DFT results

Within rev-vdW-DF2, the band of the scissor of NH2 bonded to Si (one mode per cell) at the reacting site after the step N-H* + Hf(NEtMe)4 → N-Hf(NEtMe)3* + HNEtMe on α-cristobalite SiO$_{2}$(101) at a coverage of 4.9 NH$_{2}$ nm⁻² (computational cell 1.6 nm² in area) (remark: such values missed their lab check in r2SCAN+rVV10; one of several forms of this termination; the product may have lower forms) is found to have a harmonic wavenumber of 1524 cm-1.
an N vacancy close to the Si$_{3}$N$_{4}$/Al$_{0.25}$Ga$_{0.75}$N interface for the two polar orientations of Al$_{0.25}$Ga$_{0.75}$N (N-face (000$\bar{1}$) Al$_{0.25}$Ga$_{0.75}$N/a-Si$_{3}$N$_{4}$ interface 2, site 5.3 Å into the Si$_{3}$N$_{4}$, bonded to 3 Si) was studied in DFT (r2SCAN) (remark: one site in one model; a metastable level in HSE06; includes a wider rearrangement of the stack; the same calculation in HSE06 missed its lab check), where its transition level above valence band of Al0.25Ga0.75N (+2/+1) equals 1.28 eV.